Computed values

[RPBE on r2SCAN geometries] Si(100)-(2×1), with one Cl on each dimer atom, one impact of a neutral 35 eV Ar atom, incident along the normal, aimed at a point 0.1 Å from the highest atom, which is Cl, on a line that passes 0.10 Å from Cl 1.9 Å above the top and 0.67 Å from Si at the top, slab at 0 K (remark: not checked against measurements; one trajectory, not a mean): lasting energy change (of the relaxed slab and whatever left it, at rest, over the untouched slab and the free projectile) = 8.51 eV
[B2GP-PLYP-D3(BJ)//ωB97X-D3(BJ)] gas-phase dissociative ionization e⁻ + SbCl2(NMe2) → SbCl2 + NMe2⁺ + 2 e⁻ (remark: not checked against measurements; a ground state's spin is unsure; the ion is taken intact, though it has a lower isomer): thermochemical threshold energy at 0 K = 11.25 eV
[rev-vdW-DF2] elementary step Si2H6* + * → SiH3SiH2* + H* on C54-TiSi2(111) with Si termination (remark: this method missed its lab check): activation barrier from the adsorbed reactant = 0.05 eV, energy of the transition state relative to the gas-phase reactant = -0.53 eV
[B3LYP-D4/C-PCM] intermediate in the aqueous cleavage of the Si-Si bond of Si(OSiH3)(SiH3)(OH)-SiH3 (a cluster model of silicon with oxygen) by HF, 3 further explicit waters, etchant at 1 mol/L, associative path; at this point: adduct: Si-Si distance (bond to the leaving group) = 2.361 Å, Si-F distance (new bond) = 1.807 Å, angle between the new bond and the bond to the leaving group = 86 degrees
[rev-vdW-DF2] β-Si3N4(0001) with 6.0 NH2 and 6.0 NH per nm², band of the symmetric N-H stretch of weakly hydrogen-bonded NH2 bonded to Si (2 modes per cell) at the reacting site after the step Mo(CO)6 → Mo(CO)5* + CO, 1.5 nm² cell (remark: not checked against measurements; the product may have lower forms): infrared intensity (per cell, field normal to the surface) = 3.8 km/mol
[HSE06 on r2SCAN+rVV10 geometries] tantalum-doped 2H-WS2 (P63/mmc) at a doping level of 7.7×10²⁰ atoms/cm³ (4.17% W-site substitution), bulk layered crystal, periodic array of neutral dopants, at the undoped r2SCAN+rVV10 lattice, no spin-orbit coupling (remark: not checked against measurements): number of free holes per dopant = 1, theoretical band gap of the undoped host = 1.576 eV
[r2SCAN ΔSCF] low quartz (O2Si), complex formed by an O self-interstitial and a H interstitial defect, charge -1, atom: O with 1 H at 0.96 Å and 1 Si at 1.68 Å, part of the defect (remark: such values missed their lab check): core-level O 1s binding-energy shift (relative to the perfect crystal) = -2.06 eV, initial-state part of the O 1s shift (relative to the perfect crystal) = -2.09 eV, final-state (screening) part of the O 1s shift (relative to the perfect crystal) = 0.03 eV
[HSE06 on r2SCAN geometries] low-density a-InGaZnO4 (ρ = 5.53 g/cm³), Zn atom (neighbours O at 1.95 and 2.02 Å; H at 1.75 Å; nearest metal In at 2.54 Å; 1.55 Å from the defect) at an O vacancy holding one H (charge -1; as H on metal; the missing O was bonded to 2 In, 1 Ga and 1 Zn; nearest metals Zn at 1.6 Å, In at 2.0 Å, In at 2.7 Å, Ga at 3.3 Å and Zn at 3.4 Å) (remark: such values missed their lab check; a learned potential made the glass; metals trap two of the electrons, and in HSE06 such forms are almost never as stable as charge +1; includes a lasting rearrangement of the glass): quadrupole coupling C_Q of ⁶⁷Zn = 37.8 MHz, field-gradient asymmetry η = 0.28
[PBEsol on r2SCAN+rVV10 geometries] ferroelectric Pca2_1 Hf0.5Zr0.5O2(001) film sandwiched between Mo(110) electrodes under short-circuit conditions, 8 cation planes thick, ordered alloy, bcc Mo strained to fit the film, abrupt single-domain model, polarization counted from cubic fluorite, with 1/2 O removed and 1/2 N added for each outermost cation at its top interface, polarized toward the top interface (remark: not checked against measurements): shift of the top interface's electron barrier from the stoichiometric interface's = -0.03 eV
[DFT (r2SCAN)] substitutional Cl at the O site in an amorphous Al2O3 stack between Mo(110) electrodes with 6.2 extra O/nm², 8.7 Å from the electrode's outer plane at interface 1, in the amorphous Al2O3, at a site bonded to 3 Al, 8.9×10¹³ per cm² (remark: one site in one model): charge state at the electrode's Fermi level = 1 e, number of Bader electrons that the electrode gains from the defect = 0.45, Bader charge of the Cl atom = -0.88 e, length of the Cl atom's shortest bond, to Al = 2.17 Å
[DFT-LDA] a CuInP2S6-type monolayer of CuInP2S6, at +1% biaxial strain, in a form with the mobile ion in the middle plane, moved towards the other metal, on the polar form's lattice (remark: not checked against measurements): energy relative to the polar form = 212.16 meV per 10-atom cell
[RPBE on rescaled r2SCAN geometries] RhSi in Pnma, #62, neutral Si vacancy defect, removed Si referred to the pure element (remark: not checked against measurements): formation energy = 2.8 eV
[scalar-relativistic CCSD(T)] single gas-phase pair of neutral Ne and Co atoms, lowest electronic state found, spin-unrestricted (remark: unlike r2SCAN's): net number of unpaired spins (1.5 Å apart) = 1
[r2SCAN-D4//ωB97X-D3(BJ)] gas-phase dissociative ionization e⁻ + SiCl3(Me-amd) → SiCl3⁺ + Me-amd + 2 e⁻, Me-amd: N,N'-dimethylacetamidinato (remark: not checked against measurements): thermochemical threshold energy at 0 K = 11.96 eV
[ωB97M-V/SMD//B3LYP-D4] H3PO4 attack on a Si(OH)3-OSiF3 cluster representing SiO2 with Si–O bond rupture in aqueous medium, 3 further explicit waters, etchant at 1 mol/L, associative path (remark: this method missed its lab check): Gibbs energy barrier at 25 °C (largest rise from the reactants or any minimum reached first) = 71.1 kJ/mol, log10 of the Eyring rate per bond in s⁻¹ (25 °C, 1 mol/L of etchant) = 0.3, log10 of the second-order Eyring rate constant per bond in L mol⁻¹ s⁻¹ (25 °C, dilute limit) = 0.3
[LC-ωPBE-D3(BJ)/SMD//B3LYP-D4] HF2⁻-induced splitting of the Ge–N bond in the oxidized germanium nitride surface model Ge(OH)3-NHGe(OH)3 under aqueous conditions, 3 further explicit waters, etchant at 1 mol/L, associative path (remark: this method missed its lab check; in ωB97M-V/SMD it lies below a neighboring minimum, so is no barrier from that side): Gibbs energy of the first transition state relative to the separated reactants (Ge-F forms, 25 °C) = 26.8 kJ/mol
[r2SCAN+rVV10] GaN, layered hexagonal, buckling suppressed by constraint, B dopant on 2.08% of cation sites, stress-free, one quasi-random Ga47BN48 cell: effective coordination number of Ga = 3.4, mean bond length of Ga = 1.924 Å, effective coordination number of B = 3.0, mean bond length of B = 1.525 Å, effective coordination number of N = 3.3, mean bond length of N = 1.898 Å
[r2SCAN+rVV10] disordered RuO2 layer on Ru(0001), with 3.8 OH per nm² (a model of ruthenium's native oxide), reaction HfCl4 → HfCl3* + Cl*, 1.57 nm² cell (remark: this method missed its lab check on barriers; from a constrained structure, not a true saddle; one patch of a glass that a learned potential made): transition-state energy (relative to the separated reactants) = -2.20 eV
[RPBE ΔSCF on r2SCAN+rVV10 geometries] gaseous diisopropylamine (HNiPr2), N atom (bonded to H and 2 C), isolated molecule: core-level N 1s binding energy (from the vacuum level, calibrated to one measured line) = 404.07 eV, core-level N 1s binding-energy shift (relative to N bonded to 3 H in gaseous NH3) = -1.45 eV
[r2SCAN+rVV10] a-HfO2 functionalized with OH at 6.7 groups/nm², surface Hf atom (bonded to 6 O, and to O of the adsorbate; 3.3 Å below the adsorbate-free surface's top heavy atom) beside intact adsorbed CF3COOH, coverage 0.84 per nm² (remark: one small patch, and a learned potential made the glass; at best metastable, as a reacted form is lower; a bond of the surface opens): shortest bond length Hf-O = 1.99 Å, longest bond length Hf-O = 2.26 Å, bond length Hf-O (to the adsorbate) = 2.32 Å
[r2SCAN+rVV10] Si28B24N54C8H10 model of amorphous SiBCN with 8 at.% hydrogen, one H2O molecule, at one cell's lowest site, centred 2.12 Å from the nearest atom of the undisturbed glass, closest contact O to Si 1.86 Å, at rest (remark: the glass is a bond-switching model; for the intact gas, which may also react with the glass): harmonic wavenumber of the guest with the glass held still (7th highest mode) = 410 cm-1, harmonic wavenumber of the guest with the glass held still (8th highest mode) = 320 cm-1, harmonic wavenumber of the guest with the glass held still (9th highest mode) = 240 cm-1
[harmonic transition-state theory on rev-vdW-DF2] reaction of adsorbed SiH4 with adsorbed I to form adsorbed SiH3 and adsorbed HI on the Si-terminated (10-12) facet of TaSi2 (remark: this method missed its lab check on barriers; the surface itself rearranges; the barrier may be far too high, as the path may not begin at the reactant's lowest pose): log10 of the forward rate constant in s⁻¹ (200 °C, per site at unit coverages) = -1.9, log10 of the forward rate constant in s⁻¹ (300 °C, per site at unit coverages) = 0.9, log10 of the forward rate constant in s⁻¹ (400 °C, per site at unit coverages) = 2.9
[RPBE on rescaled r2SCAN geometries] Nb in Im-3m (remark: not checked against measurements): bulk ballistic conductance per area at 300 K (along [100]) = 1.89 ×10¹⁵ S/m²
[r2SCAN+rVV10] clean Co(0001) surface, trimethylaluminium adsorbed, 0.84 nm² cell (remark: a lower, reacted state exists; the adsorbed molecule has a nearly broken bond): change in the cell's dipole moment on adsorption (positive if its positive end points outward) = 0.32 e Å, change in work function on adsorption = -0.69 eV, zero-point correction to the adsorption energy = 0.00 eV, harmonic entropy of adsorption (250 °C, 1 bar) = -185 J/(mol K)
[B2GP-PLYP-D3(BJ)//ωB97X-D3(BJ)] gas-phase ion-pair formation e⁻ + Al(iPr)2 → Al(iPr)⁺ + iPr⁻ + e⁻ (remark: not checked against measurements): thermochemical threshold energy at 0 K = 8.92 eV
[transition-state theory on rev-vdW-DF2//r2SCAN+rVV10] bare Ru(0001), reaction Ru(tmm)(CO)3 → Ru(tmm)(CO)2* + CO* (Ru(tmm)(CO)3 = tricarbonyl(trimethylenemethane)ruthenium) at a full inhibitor layer of butanal (bound by butanal → C4H7O* + ½ H2; 3.8 per nm²), less one molecule per cell,, 1.57 nm² cell, gas at 10 Pa (remark: not checked against measurements; from a constrained structure, not a true saddle; the inhibitors move aside, over an unknown barrier; the top may be a constrained point on the way into the layer; with estimated vibrations): log10 of the net rate per site in s⁻¹, ignoring competing reactions (150 °C) = -4.4, log10 of the net rate per site in s⁻¹, ignoring competing reactions (250 °C) = -3.7, log10 of the net rate per site in s⁻¹, ignoring competing reactions (350 °C) = -3.5
[one-shot HSE06 on r2SCAN+rVV10 orbitals and geometries] free-standing α-Ga2O3 in the corundum structure (R-3c, (11-20) slab, thickness = 7 cation layers), indexed on a 5.0 × 5.0 × 13.4 Å cell, bare (remark: not checked against measurements): surface energy (mean of both faces) = 1.4 J/m2, energy relative to the bulk β (C2/m) phase = 318.2 meV per cation, energy of the crystal that it was cut from relative to the bulk β (C2/m) phase = 72.4 meV per cation
[RPBE//r2SCAN+rVV10] LiF(100), reaction Li(NH3)* + F* → Li vacancy + LiF(NH3)(g) at a top Li atom (originally bonded to 5 F), 1.18 nm² cell (remark: not checked against measurements): desorption energy of the etch product = 2.50 eV
[hybrid DFT (HSE06)] α-GeTe, substitutional Fe on the Ge site (remark: a charge may not be stable; this method missed its lab check): highest stable charge = 0.00 e, lowest stable charge = -1 e
[ωB97X-D3(BJ)] gaseous SnMe(OH)⁻, doublet, anion of: hydroxo(methyl)tin: Sn-C distance = 2.244 Å, Sn-O distance = 2.084 Å, C-Sn-O angle = 92 degrees
[r2SCAN+rVV10] H-free amorphous silicon oxycarbide with 9 at.% C (Si42C10O64 model), reaction Si-C + H2 → Si-H + H-C of one molecule with one Si-C bond, at one 1.92 Å bond picked as typical, with the attacked Si bonded to 2 O and 2 C, and the leaving C to 4 Si at angles of 100°, 110° and 113° to the bond, with the molecule beside it, before it reacts (remark: the glass is a bond-switching model): distance from the attacked Si to the leaving C = 1.95 Å, distance from the attacked Si to the molecule's attacking H = 2.47 Å, distance from the molecule's attacking H to the transferred H = 0.74 Å, distance from the leaving C to the transferred H = 2.52 Å
[LAK on r2SCAN geometries] amorphous In-Ga-Zn-O (In:Ga:Zn = 1:1:2), H atom (neighbours Zn at 1.68 Å (which has 4 O), In at 2.05 Å (5 O); nearest O at 2.50 and 2.56 Å) at interstitial H (charge -1; as H on metal; nearest metals Zn at 1.7 Å, In at 2.1 Å, Zn at 2.3 Å, Ga at 2.6 Å and In at 3.2 Å) (remark: such values missed their lab check, which had only other elements; a learned potential made the glass; usually not the lowest form at this charge): quadrupole coupling C_Q of ²H = 0.055 MHz, field-gradient asymmetry η = 0.10